Relaxed structures from a DFT study of B at the coincidence interface of Cu(111) with Al-terminated α-Al2O3(0001)

They can include metastable forms and reference structures, such as a clean host or a free molecule. Learned potentials proposed many of the starting structures, and made any amorphous part.

A periodic cell (Al32BCu95O48), relaxed in r2SCAN with the first 29 atoms held:
176
Lattice="8.8491 2.1896 0 -6.3208 6.5688 0 0 0 25.072" pbc="T T T"
O 0.329 1.472 20.946
O -5.209 5.547 20.946
O 1.09 8.306 20.946
O -2.054 2.278 20.986
O 4.766 2.576 20.965
O 2.378 3.343 20.965
O -0.176 3.919 20.971
O -2.837 4.761 20.971
O 4.236 5.027 20.965
O 1.584 5.838 20.986
O -0.777 6.645 20.971
O -3.319 7.209 20.986
Al 1.89 1.812 21.514
Al 6.335 2.918 21.514
Al -1.263 5.108 21.515
Al 3.155 6.215 21.514
Cu -2.489 2.88 23.58
Cu 0.013 2.957 23.582
Cu -3.765 5.079 23.582
Cu 1.279 5.161 23.58
Cu -2.58 7.284 23.58
Cu -0.038 7.289 23.582
Cu 2.517 2.939 23.73
Cu 5.046 2.898 23.73
Cu 3.817 5.109 23.73
Cu 1.235 0.764 23.788
Cu 7.571 2.875 23.788
Cu 2.574 7.307 23.788
Cu -1.263 5.108 23.91
Cu -1.25 2.231 0.641
Cu -3.777 6.561 0.644
Cu 1.235 6.585 0.643
Cu 0.001 0.016 0.727
Cu 1.245 2.223 0.684
Cu 3.776 2.201 0.66
Cu 6.314 2.182 0.687
Cu -2.559 4.357 0.682
Cu 0.048 4.389 0.683
Cu 2.53 4.411 0.655
Cu 5.071 4.384 0.656
Cu -1.282 6.628 0.677
Cu 3.817 6.59 0.685
Cu -0.005 1.495 2.738
Cu 2.517 1.481 2.709
Cu 5.045 1.496 2.734
Cu -1.262 3.682 2.714
Cu 1.275 3.68 2.735
Cu 3.79 3.679 2.713
Cu 6.328 3.676 2.709
Cu -5.054 5.864 2.737
Cu -2.531 5.861 2.712
Cu -0.01 5.87 2.712
Cu 2.521 5.877 2.71
Cu 5.049 5.855 2.735
Cu 1.256 8.055 2.738
Cu 1.256 0.772 4.794
Cu -2.527 2.958 4.774
Cu -0.007 2.966 4.783
Cu 2.523 2.962 4.779
Cu 5.05 2.963 4.776
Cu 7.58 2.966 4.799
Cu -3.797 5.152 4.779
Cu -1.271 5.154 4.774
Cu 1.256 5.161 4.774
Cu 3.785 5.152 4.779
Cu -2.544 7.338 4.773
Cu -0.007 7.339 4.779
Cu 2.519 7.345 4.794
Cu 1.25 2.247 6.842
Cu 3.77 2.241 6.829
Cu 6.311 2.24 6.84
Cu -2.538 4.438 6.82
Cu -0.016 4.438 6.829
Cu 2.52 4.449 6.827
Cu 5.055 4.42 6.827
Cu -1.274 6.628 6.823
Cu 3.781 6.633 6.836
Cu -0.013 0.059 6.869
Cu -1.272 2.247 6.867
Cu -3.809 6.623 6.854
Cu 1.251 6.628 6.86
Cu 5.056 5.869 8.83
Cu 0.006 1.522 8.936
Cu 2.497 1.526 8.93
Cu 5.013 1.534 8.87
Cu -1.311 3.732 8.902
Cu 1.267 3.747 8.858
Cu 3.766 3.715 8.864
Cu 6.326 3.7 8.931
Cu -5.077 5.926 8.934
Cu -2.512 5.925 8.876
Cu -0.018 5.886 8.892
Cu 2.52 5.942 8.92
Cu 1.251 8.104 8.931
Cu 0.017 3.09 10.83
Cu -3.755 5.075 10.775
Cu 5.031 2.97 10.916
Cu 3.807 5.224 10.885
Cu -0.105 7.387 10.859
Cu 7.594 2.972 11.043
Cu 2.465 3.078 10.965
Cu 1.273 5.222 11.013
Cu -2.558 7.303 11.042
Cu -2.546 2.948 11.099
Cu -1.268 5.174 11.05
Cu 2.561 7.449 11.085
Cu 1.233 0.896 11.239
B 2.831 1.826 12.474
Cu -0.828 2.399 12.829
Cu 3.862 3.86 12.794
Cu -3.915 6.012 12.838
Cu 0.92 6.775 12.806
Al -1.651 7.363 13.431
Al 1.247 4.332 13.622
Al 5.682 5.444 13.649
Al 2.496 8.736 13.616
O 3.23 1.991 13.792
O 0.77 2.819 14.319
O -4.243 4.433 14.319
O 0.192 5.519 14.345
O -2.385 6.096 14.349
O -1.085 1.136 14.381
O -1.628 3.569 14.385
O 5.137 3.925 14.388
O 2.799 4.624 14.395
O -4.84 6.84 14.432
O 2.036 7.228 14.375
O -0.348 7.968 14.351
Al 1.855 1.782 15.297
Al 6.294 2.878 15.299
Al -1.268 5.07 15.313
Al 3.154 6.196 15.297
Al -0.652 2.526 15.633
Al -3.791 5.806 15.621
Al 0.623 6.911 15.63
Al 3.822 3.736 15.735
O 2.897 0.808 16.489
O 4.907 2.553 16.518
O 2.308 3.158 16.493
O 1.787 5.843 16.546
O 0.517 1.482 16.563
O 7.284 1.879 16.556
O -0.279 4.06 16.551
O 6.69 4.256 16.559
O -2.64 4.757 16.561
O 4.155 5.22 16.585
O -0.87 6.446 16.553
O 3.552 7.553 16.558
Al -3.142 3.286 17.496
Al 1.264 4.367 17.463
Al -1.899 7.642 17.462
Al 2.521 8.744 17.46
Al 1.894 1.808 17.914
Al 6.326 2.912 17.919
Al -1.258 5.105 17.918
Al 3.164 6.209 17.925
O -0.972 1.035 18.76
O 3.449 2.125 18.753
O 0.861 3.013 18.751
O -1.771 3.606 18.773
O 5.278 4.104 18.767
O -4.129 4.318 18.775
O 2.652 4.692 18.753
O 0.295 5.408 18.768
O -2.309 6.298 18.762
O -4.928 6.882 18.752
O 2.112 7.39 18.762
O -0.516 7.981 18.755
Al -0.632 2.551 19.812
Al 3.793 3.646 19.819
Al -3.789 5.838 19.813
Al 0.633 6.928 19.811
Al 4.432 1.099 20.044
Al 1.267 4.369 20.044
Al -6.32 6.567 20.031
Al 5.681 5.475 20.054

A periodic cell (Al32BCu94O48), relaxed in r2SCAN with the first 29 atoms held:
175
Lattice="8.8491 2.1896 0 -6.3208 6.5688 0 0 0 25.072" pbc="T T T"
O 0.329 1.472 20.946
O -5.209 5.547 20.946
O 1.09 8.306 20.946
O -2.054 2.278 20.986
O 4.766 2.576 20.965
O 2.378 3.343 20.965
O -0.176 3.919 20.971
O -2.837 4.761 20.971
O 4.236 5.027 20.965
O 1.584 5.838 20.986
O -0.777 6.645 20.971
O -3.319 7.209 20.986
Al 1.89 1.812 21.514
Al 6.335 2.918 21.514
Al -1.263 5.108 21.515
Al 3.155 6.215 21.514
Cu -2.489 2.88 23.58
Cu 0.013 2.957 23.582
Cu -3.765 5.079 23.582
Cu 1.279 5.161 23.58
Cu -2.58 7.284 23.58
Cu -0.038 7.289 23.582
Cu 2.517 2.939 23.73
Cu 5.046 2.898 23.73
Cu 3.817 5.109 23.73
Cu 1.235 0.764 23.788
Cu 7.571 2.875 23.788
Cu 2.574 7.307 23.788
Cu -1.263 5.108 23.91
Cu -1.293 2.197 0.66
Cu 1.206 2.192 0.695
Cu 3.739 2.165 0.664
Cu 6.276 2.15 0.692
Cu -2.596 4.326 0.688
Cu 0.003 4.352 0.704
Cu 2.488 4.38 0.664
Cu 5.027 4.351 0.674
Cu -3.817 6.525 0.658
Cu -1.323 6.593 0.698
Cu 1.195 6.551 0.65
Cu 3.774 6.554 0.703
Cu 2.494 8.742 0.74
Cu 2.444 1.417 2.728
Cu -1.341 3.618 2.748
Cu 3.709 3.613 2.73
Cu 6.25 3.614 2.736
Cu -2.604 5.794 2.743
Cu -0.086 5.804 2.744
Cu 2.444 5.811 2.732
Cu -0.079 1.433 2.763
Cu 4.97 1.435 2.755
Cu 1.195 3.615 2.764
Cu -5.126 5.797 2.767
Cu 4.973 5.792 2.765
Cu 1.181 7.992 2.753
Cu 1.15 0.677 4.824
Cu -2.642 2.866 4.826
Cu -0.12 2.873 4.829
Cu 2.409 2.866 4.814
Cu 4.933 2.873 4.806
Cu 7.467 2.877 4.824
Cu -3.9 5.052 4.834
Cu -1.381 5.053 4.834
Cu 1.142 5.064 4.82
Cu 3.665 5.051 4.812
Cu -2.652 7.243 4.806
Cu -0.12 7.248 4.809
Cu 2.405 7.25 4.818
Cu -1.419 2.134 6.927
Cu 1.11 2.122 6.887
Cu 3.622 2.122 6.87
Cu 6.16 2.13 6.865
Cu -2.664 4.298 6.93
Cu -0.157 4.306 6.915
Cu 2.355 4.315 6.898
Cu 4.898 4.303 6.878
Cu -3.947 6.497 6.906
Cu -1.423 6.499 6.875
Cu 1.096 6.509 6.896
Cu 3.631 6.495 6.864
Cu 2.366 8.7 6.887
Cu 4.841 1.386 8.895
Cu 3.571 3.566 8.93
Cu 4.863 5.729 8.912
Cu -5.28 5.751 8.92
Cu 1.051 7.985 8.945
Cu -0.169 1.376 8.975
Cu 2.34 1.366 8.986
Cu 1.068 3.559 8.998
Cu 6.127 3.571 8.969
Cu -2.694 5.746 8.967
Cu -0.212 5.742 8.963
Cu 2.296 5.775 8.967
Cu -1.407 3.535 9.16
B 0.089 2.618 10.665
Cu 4.829 2.808 10.947
Cu -4.086 4.959 10.856
Cu -0.3 7.243 10.895
Cu 3.477 5.035 10.963
Cu 2.253 7.274 11.028
Cu 1.04 0.64 11.137
Cu 2.218 2.859 11.124
Cu 7.445 2.979 11.087
Cu 0.877 4.922 11.148
Cu 5.979 5.019 11.13
Cu -2.749 7.256 11.062
Cu -1.623 5.043 11.195
Cu -0.668 2.96 12.466
Cu 3.811 3.671 12.867
Cu -3.763 6.011 12.86
Cu 0.784 6.791 12.862
Al 0.006 0.038 13.647
Al 4.465 1.113 13.626
Al -3.141 3.293 13.653
Al 1.299 4.37 13.689
O -1.552 3.649 14.248
O -1.066 1.199 14.304
O 3.399 2.278 14.344
O 0.805 2.854 14.312
O -4.195 4.489 14.316
O -2.352 6.181 14.348
O 2.078 7.268 14.345
O -0.301 7.991 14.304
O 5.216 3.981 14.354
O 2.851 4.721 14.352
O 0.247 5.559 14.386
O -4.759 6.91 14.362
Al 1.92 1.841 15.29
Al 6.351 2.92 15.268
Al -1.243 5.112 15.287
Al 3.197 6.22 15.29
Al -0.607 2.547 15.548
Al 3.822 3.656 15.638
Al -3.771 5.852 15.626
Al 0.654 6.94 15.633
O 2.898 0.812 16.545
O 0.537 1.493 16.527
O 7.321 1.903 16.536
O 4.971 2.578 16.539
O 2.313 3.194 16.544
O -0.269 4.08 16.521
O 6.736 4.293 16.513
O -2.62 4.767 16.526
O 4.165 5.191 16.544
O 1.81 5.869 16.546
O -0.854 6.473 16.547
O 3.578 7.571 16.542
Al 0.017 0.01 17.447
Al -3.136 3.283 17.452
Al 1.272 4.381 17.451
Al -1.88 7.667 17.461
Al 1.907 1.83 17.899
Al 6.334 2.922 17.89
Al -1.252 5.11 17.898
Al 3.174 6.204 17.904
O -0.967 1.042 18.751
O 3.459 2.132 18.765
O 0.86 3.02 18.755
O -1.767 3.614 18.761
O 5.291 4.112 18.759
O -4.121 4.324 18.756
O 2.657 4.707 18.766
O 0.298 5.413 18.761
O -2.295 6.301 18.764
O -4.924 6.899 18.755
O 2.126 7.396 18.754
O -0.501 7.992 18.758
Al -0.63 2.555 19.796
Al 3.798 3.65 19.807
Al -3.786 5.842 19.798
Al 0.639 6.931 19.797
Al 0.003 0 20.02
Al 4.435 1.1 20.037
Al 1.269 4.37 20.035
Al 5.684 5.477 20.035

A periodic cell (Al32BCu94O48), relaxed in r2SCAN with the first 29 atoms held:
175
Lattice="8.8491 2.1896 0 -6.3208 6.5688 0 0 0 25.072" pbc="T T T"
O 0.329 1.472 20.946
O -5.209 5.547 20.946
O 1.09 8.306 20.946
O -2.054 2.278 20.986
O 4.766 2.576 20.965
O 2.378 3.343 20.965
O -0.176 3.919 20.971
O -2.837 4.761 20.971
O 4.236 5.027 20.965
O 1.584 5.838 20.986
O -0.777 6.645 20.971
O -3.319 7.209 20.986
Al 1.89 1.812 21.514
Al 6.335 2.918 21.514
Al -1.263 5.108 21.515
Al 3.155 6.215 21.514
Cu -2.489 2.88 23.58
Cu 0.013 2.957 23.582
Cu -3.765 5.079 23.582
Cu 1.279 5.161 23.58
Cu -2.58 7.284 23.58
Cu -0.038 7.289 23.582
Cu 2.517 2.939 23.73
Cu 5.046 2.898 23.73
Cu 3.817 5.109 23.73
Cu 1.235 0.764 23.788
Cu 7.571 2.875 23.788
Cu 2.574 7.307 23.788
Cu -1.263 5.108 23.91
Cu -3.763 6.537 0.649
Cu -1.235 2.206 0.652
Cu 1.262 2.199 0.693
Cu 3.791 2.176 0.664
Cu 6.328 2.159 0.694
Cu -2.543 4.334 0.692
Cu 0.061 4.365 0.684
Cu 2.547 4.388 0.664
Cu 5.085 4.362 0.665
Cu -6.306 6.56 0.738
Cu -1.268 6.604 0.693
Cu 1.25 6.56 0.653
Cu 3.831 6.568 0.692
Cu 2.548 1.434 2.724
Cu -1.233 3.638 2.728
Cu 1.302 3.633 2.746
Cu 3.818 3.634 2.727
Cu 6.356 3.631 2.728
Cu -2.506 5.816 2.736
Cu 0.016 5.824 2.729
Cu 2.551 5.832 2.723
Cu 0.026 1.447 2.757
Cu 5.073 1.452 2.755
Cu -5.025 5.817 2.76
Cu 5.08 5.814 2.756
Cu 1.285 8.008 2.758
Cu 1.304 0.7 4.823
Cu -2.48 2.896 4.804
Cu 0.033 2.897 4.801
Cu 2.565 2.893 4.797
Cu 5.092 2.899 4.804
Cu 7.622 2.898 4.824
Cu -3.754 5.088 4.832
Cu -1.234 5.086 4.803
Cu 1.297 5.095 4.787
Cu 3.832 5.089 4.798
Cu -2.503 7.271 4.807
Cu 0.033 7.271 4.808
Cu 2.563 7.271 4.826
Cu 0.033 4.347 6.844
Cu 2.583 4.369 6.828
Cu -1.217 2.154 6.908
Cu 1.302 2.152 6.864
Cu 3.819 2.157 6.866
Cu 6.365 2.151 6.872
Cu -2.477 4.348 6.89
Cu 5.118 4.338 6.859
Cu -6.271 6.529 6.893
Cu -1.228 6.533 6.863
Cu 1.308 6.529 6.897
Cu 3.846 6.537 6.893
Cu -3.746 6.556 6.938
Cu 1.331 3.669 8.827
Cu 5.066 1.407 8.887
Cu 3.854 3.621 8.887
Cu 5.14 5.748 8.911
Cu 0.036 5.765 8.925
Cu 0.054 1.391 8.96
Cu -1.194 3.591 8.984
Cu 6.381 3.562 8.986
Cu -4.992 5.804 8.981
Cu -2.461 5.802 8.978
Cu 2.603 5.834 8.994
Cu 1.33 7.989 8.952
Cu 2.549 1.502 9.099
B 2.521 3.326 10.473
Cu -0.043 7.257 10.833
Cu 0.427 2.859 10.909
Cu -3.713 4.882 10.9
Cu 5.016 2.794 10.993
Cu 3.86 4.957 11.042
Cu 1.32 0.585 11.135
Cu -2.465 2.796 11.065
Cu 7.674 2.862 11.119
Cu -1.147 4.958 11.108
Cu 1.374 5.072 11.122
Cu -2.482 7.157 11.129
Cu 2.58 7.261 11.135
Cu 2.844 2.692 12.28
Cu -0.813 2.503 12.832
Cu -3.795 5.993 12.891
Cu 0.846 6.801 12.862
Al 8.839 2.191 13.646
Al 4.466 1.109 13.653
Al 1.286 4.378 13.722
Al 5.617 5.432 13.65
O 3.286 2.266 14.209
O 0.738 2.856 14.314
O -1.657 3.614 14.333
O 5.197 3.926 14.33
O -4.229 4.487 14.319
O -0.307 7.984 14.313
O -1.066 1.173 14.358
O 2.822 4.741 14.353
O 0.194 5.551 14.361
O -2.382 6.183 14.362
O -4.799 6.899 14.383
O 2.047 7.265 14.386
Al 1.881 1.833 15.293
Al 6.303 2.918 15.282
Al -1.281 5.103 15.29
Al 3.168 6.204 15.303
Al 3.794 3.67 15.519
Al -0.652 2.551 15.625
Al -3.798 5.841 15.638
Al 0.626 6.936 15.642
O 2.875 0.813 16.536
O 0.514 1.492 16.546
O 7.292 1.903 16.549
O 4.918 2.571 16.502
O 2.294 3.192 16.505
O -0.288 4.085 16.536
O -2.645 4.769 16.547
O 4.144 5.18 16.536
O -0.878 6.468 16.548
O 6.708 4.277 16.553
O 1.779 5.872 16.561
O 3.554 7.566 16.554
Al 1.268 4.375 17.448
Al 4.42 1.103 17.451
Al 8.844 2.192 17.456
Al 5.679 5.47 17.456
Al 1.897 1.827 17.897
Al 6.316 2.922 17.894
Al -1.266 5.11 17.905
Al 3.159 6.199 17.903
O -0.98 1.039 18.759
O 3.448 2.132 18.762
O 0.854 3.018 18.751
O -1.778 3.612 18.766
O 5.277 4.109 18.764
O -4.136 4.319 18.761
O 2.648 4.702 18.764
O 0.287 5.412 18.767
O -2.308 6.304 18.765
O -4.933 6.898 18.756
O 2.117 7.394 18.761
O -0.515 7.991 18.753
Al -0.635 2.554 19.796
Al 3.792 3.649 19.806
Al -3.791 5.841 19.797
Al 0.633 6.931 19.796
Al 0 0 20.022
Al 4.431 1.1 20.034
Al 1.266 4.37 20.034
Al 5.681 5.476 20.035

A periodic cell (Al32BCu94O48), relaxed in r2SCAN with the first 29 atoms held:
175
Lattice="8.8491 2.1896 0 -6.3208 6.5688 0 0 0 25.072" pbc="T T T"
O 0.329 1.472 20.946
O -5.209 5.547 20.946
O 1.09 8.306 20.946
O -2.054 2.278 20.986
O 4.766 2.576 20.965
O 2.378 3.343 20.965
O -0.176 3.919 20.971
O -2.837 4.761 20.971
O 4.236 5.027 20.965
O 1.584 5.838 20.986
O -0.777 6.645 20.971
O -3.319 7.209 20.986
Al 1.89 1.812 21.514
Al 6.335 2.918 21.514
Al -1.263 5.108 21.515
Al 3.155 6.215 21.514
Cu -2.489 2.88 23.58
Cu 0.013 2.957 23.582
Cu -3.765 5.079 23.582
Cu 1.279 5.161 23.58
Cu -2.58 7.284 23.58
Cu -0.038 7.289 23.582
Cu 2.517 2.939 23.73
Cu 5.046 2.898 23.73
Cu 3.817 5.109 23.73
Cu 1.235 0.764 23.788
Cu 7.571 2.875 23.788
Cu 2.574 7.307 23.788
Cu -1.263 5.108 23.91
Cu -1.251 2.212 0.651
Cu 1.248 2.204 0.696
Cu 3.776 2.183 0.669
Cu 6.316 2.165 0.696
Cu -2.559 4.341 0.685
Cu 0.048 4.369 0.686
Cu 2.533 4.395 0.669
Cu 5.071 4.365 0.668
Cu -3.777 6.544 0.651
Cu -1.28 6.612 0.686
Cu 1.238 6.566 0.652
Cu 3.815 6.574 0.696
Cu 2.528 8.756 0.739
Cu 2.518 1.448 2.735
Cu -1.261 3.647 2.722
Cu 3.792 3.644 2.737
Cu 6.33 3.639 2.733
Cu -2.529 5.829 2.723
Cu -0.006 5.836 2.723
Cu 2.526 5.846 2.735
Cu -0.004 1.459 2.76
Cu 5.047 1.463 2.753
Cu 1.275 3.647 2.753
Cu -5.053 5.834 2.76
Cu 5.052 5.822 2.752
Cu 1.26 8.019 2.76
Cu 1.25 0.722 4.837
Cu -2.524 2.905 4.797
Cu -0.009 2.912 4.801
Cu 2.522 2.914 4.815
Cu 5.054 2.91 4.815
Cu 7.588 2.906 4.838
Cu -3.795 5.109 4.801
Cu -1.267 5.102 4.782
Cu 1.264 5.114 4.8
Cu 3.791 5.106 4.814
Cu -2.543 7.289 4.799
Cu 0 7.288 4.802
Cu 2.527 7.302 4.839
Cu -2.541 4.379 6.832
Cu -0.011 4.361 6.833
Cu -1.261 6.561 6.832
Cu -1.276 2.168 6.9
Cu 1.232 2.179 6.884
Cu 3.766 2.179 6.872
Cu 6.329 2.16 6.884
Cu 2.532 4.39 6.874
Cu 5.062 4.353 6.873
Cu -3.808 6.572 6.899
Cu 1.271 6.562 6.902
Cu 3.796 6.584 6.884
Cu 2.522 8.751 6.985
Cu 5.017 1.461 8.885
Cu 3.787 3.638 8.936
Cu -1.344 3.653 8.887
Cu 1.287 3.662 8.886
Cu 0.018 5.758 8.889
Cu 5.056 5.793 8.882
Cu -2.487 5.884 8.886
Cu 2.459 1.48 8.981
Cu 6.319 3.569 8.982
Cu 2.579 5.867 8.98
Cu -0.058 1.479 9.066
Cu -5.013 5.858 9.064
Cu 1.259 7.961 9.066
B -1.276 5.1 10.468
Cu -0.054 3.393 10.897
Cu -3.362 4.896 10.897
Cu -0.395 7.006 10.899
Cu 4.989 2.771 11.007
Cu 2.438 3.027 11.007
Cu 3.935 5.111 11.001
Cu -2.434 2.703 11.091
Cu 1.389 5.286 11.09
Cu -2.757 7.298 11.085
Cu 1.07 0.934 11.213
Cu 7.49 2.638 11.214
Cu 2.805 7.344 11.211
Cu -0.685 2.315 12.82
Cu -3.969 5.995 12.82
Cu 0.86 7 12.82
Cu 3.791 3.647 12.877
Al -3.166 3.293 13.624
Al 1.257 4.364 13.625
Al -1.881 7.66 13.623
Al 2.529 8.755 13.669
O 3.377 2.262 14.349
O 0.769 2.847 14.303
O -1.602 3.603 14.3
O 5.2 3.978 14.35
O -4.236 4.474 14.302
O 2.802 4.699 14.35
O 0.208 5.564 14.3
O -2.396 6.151 14.3
O -0.324 7.996 14.303
O -1.061 1.157 14.393
O -4.784 6.905 14.392
O 2.055 7.256 14.391
Al -1.264 5.107 15.245
Al 1.898 1.839 15.298
Al 6.306 2.909 15.298
Al 3.175 6.192 15.298
Al -0.638 2.556 15.619
Al 3.793 3.647 15.63
Al -3.785 5.84 15.618
Al 0.633 6.924 15.618
O 2.881 0.804 16.545
O 0.52 1.492 16.547
O 7.296 1.89 16.547
O 4.943 2.575 16.543
O 2.29 3.187 16.543
O -0.278 4.092 16.52
O 6.711 4.279 16.545
O -2.635 4.761 16.52
O 4.147 5.179 16.543
O 1.787 5.859 16.545
O -0.877 6.468 16.52
O 3.564 7.559 16.547
Al -6.32 6.567 17.449
Al -3.157 3.284 17.457
Al 1.262 4.379 17.457
Al -1.895 7.658 17.457
Al 1.897 1.823 17.905
Al 6.321 2.918 17.905
Al -1.263 5.107 17.885
Al 3.162 6.202 17.905
O -0.975 1.038 18.757
O 3.451 2.129 18.766
O 0.852 3.018 18.757
O -1.774 3.613 18.759
O 5.28 4.111 18.766
O -4.131 4.32 18.757
O 2.649 4.704 18.766
O 0.287 5.412 18.759
O -2.302 6.297 18.759
O -4.932 6.893 18.757
O 2.118 7.392 18.757
O -0.512 7.984 18.757
Al -0.635 2.555 19.798
Al 3.793 3.648 19.809
Al -3.789 5.84 19.798
Al 0.634 6.929 19.798
Al 4.432 1.099 20.036
Al 1.266 4.37 20.036
Al 5.682 5.476 20.036
Al -6.32 6.568 20.022

A periodic cell (Al32BCu94O48), relaxed in r2SCAN with the first 29 atoms held:
175
Lattice="8.8491 2.1896 0 -6.3208 6.5688 0 0 0 25.072" pbc="T T T"
O 0.329 1.472 20.946
O -5.209 5.547 20.946
O 1.09 8.306 20.946
O -2.054 2.278 20.986
O 4.766 2.576 20.965
O 2.378 3.343 20.965
O -0.176 3.919 20.971
O -2.837 4.761 20.971
O 4.236 5.027 20.965
O 1.584 5.838 20.986
O -0.777 6.645 20.971
O -3.319 7.209 20.986
Al 1.89 1.812 21.514
Al 6.335 2.918 21.514
Al -1.263 5.108 21.515
Al 3.155 6.215 21.514
Cu -2.489 2.88 23.58
Cu 0.013 2.957 23.582
Cu -3.765 5.079 23.582
Cu 1.279 5.161 23.58
Cu -2.58 7.284 23.58
Cu -0.038 7.289 23.582
Cu 2.517 2.939 23.73
Cu 5.046 2.898 23.73
Cu 3.817 5.109 23.73
Cu 1.235 0.764 23.788
Cu 7.571 2.875 23.788
Cu 2.574 7.307 23.788
Cu -1.263 5.108 23.91
Cu -1.249 2.211 0.651
Cu 1.248 2.203 0.697
Cu 3.78 2.181 0.665
Cu 6.317 2.162 0.697
Cu -2.556 4.339 0.69
Cu 0.047 4.369 0.69
Cu 2.532 4.39 0.666
Cu 5.069 4.367 0.666
Cu -3.777 6.541 0.651
Cu -1.28 6.609 0.69
Cu 1.237 6.565 0.651
Cu 3.817 6.573 0.697
Cu 2.53 8.755 0.73
Cu 2.522 1.445 2.719
Cu -0.002 1.457 2.749
Cu 5.049 1.461 2.745
Cu -1.26 3.645 2.727
Cu 1.276 3.643 2.745
Cu 3.792 3.641 2.729
Cu 6.329 3.639 2.719
Cu -5.052 5.83 2.749
Cu -2.528 5.825 2.726
Cu -0.006 5.833 2.726
Cu 2.525 5.839 2.719
Cu 5.051 5.819 2.745
Cu 1.26 8.016 2.748
Cu 1.261 0.718 4.806
Cu -2.528 2.903 4.788
Cu -0.006 2.91 4.794
Cu 2.525 2.907 4.795
Cu 5.054 2.909 4.796
Cu 7.582 2.908 4.805
Cu -3.794 5.099 4.794
Cu -1.268 5.098 4.792
Cu 1.263 5.103 4.789
Cu 3.788 5.097 4.796
Cu -2.538 7.287 4.788
Cu -0.004 7.285 4.794
Cu 2.524 7.288 4.806
Cu -2.535 4.366 6.842
Cu -0.006 4.365 6.841
Cu -1.271 6.554 6.842
Cu -1.275 2.174 6.87
Cu 1.251 2.176 6.855
Cu 3.77 2.178 6.854
Cu 6.318 2.17 6.855
Cu 2.533 4.378 6.855
Cu 5.056 4.35 6.855
Cu -3.799 6.559 6.871
Cu 1.26 6.553 6.87
Cu 3.789 6.56 6.854
Cu 2.522 8.744 6.875
Cu -0.011 1.438 8.93
Cu 5.012 1.451 8.87
Cu -1.288 3.646 8.906
Cu 3.784 3.631 8.922
Cu 1.284 3.66 8.869
Cu -5.065 5.823 8.933
Cu -2.518 5.827 8.91
Cu -0.013 5.8 8.908
Cu 5.058 5.785 8.87
Cu 1.258 8.01 8.934
Cu 2.49 1.446 8.952
Cu 6.325 3.605 8.953
Cu 2.537 5.845 8.95
Cu 0.081 2.988 10.843
Cu -0.133 7.306 10.85
Cu -3.768 4.963 10.855
Cu -2.523 2.863 11.026
Cu 2.517 2.938 10.993
Cu 5.016 2.874 10.992
Cu 1.277 5.119 11.029
Cu 3.818 5.069 10.99
Cu -2.573 7.283 11.025
Cu 1.212 0.72 11.068
Cu 7.588 2.854 11.071
Cu -1.275 5.084 11.05
Cu 2.554 7.308 11.062
Cu -0.877 2.346 12.79
Cu -3.843 6.136 12.793
Cu 0.926 6.82 12.791
Al -3.166 3.406 13.423
Al 1.163 4.308 13.426
Al -1.784 7.605 13.422
Al -6.319 6.566 13.612
O 3.419 2.335 14.113
B 3.794 3.647 14.083
O 5.117 3.978 14.115
O 2.846 4.627 14.117
O 0.79 2.878 14.349
O -1.659 3.597 14.323
O -4.218 4.442 14.35
O 0.243 5.518 14.325
O -2.371 6.205 14.324
O -0.361 7.999 14.349
O 1.542 0.384 14.378
O 7.746 3.327 14.379
O 2.095 7.228 14.377
Al -1.263 5.107 15.231
Al 1.979 1.909 15.262
Al 6.206 2.944 15.262
Al 3.196 6.088 15.263
Al -0.637 2.531 15.557
Al -3.806 5.854 15.558
Al 0.655 6.937 15.557
O 2.897 0.836 16.506
O 0.524 1.497 16.539
O 7.291 1.891 16.539
O -0.326 4.061 16.53
O 6.677 4.276 16.505
O -2.637 4.819 16.53
O 1.808 5.83 16.506
O -0.825 6.441 16.531
O 3.566 7.554 16.539
O 4.931 2.559 16.6
O 2.282 3.206 16.6
O 4.168 5.177 16.6
Al -3.096 3.349 17.42
Al 3.794 3.648 17.421
Al 1.177 4.399 17.42
Al -6.32 6.567 17.411
Al -1.869 7.575 17.42
Al 1.817 1.794 17.876
Al 6.387 2.862 17.876
Al -1.263 5.107 17.889
Al 3.177 6.287 17.877
O -0.967 1.046 18.748
O 3.441 2.222 18.672
O 5.205 4.056 18.672
O 2.735 4.666 18.672
O -4.928 6.882 18.748
O 2.106 7.395 18.748
O 0.852 3.031 18.765
O -1.789 3.596 18.752
O -4.119 4.315 18.765
O 0.309 5.409 18.752
O -2.31 6.319 18.752
O -0.522 7.977 18.765
Al -0.633 2.549 19.827
Al -3.795 5.841 19.827
Al 0.638 6.934 19.827
Al 3.793 3.648 19.99
Al -6.32 6.568 20.033
Al -3.161 3.308 20.052
Al 1.244 4.364 20.052
Al -1.873 7.652 20.052
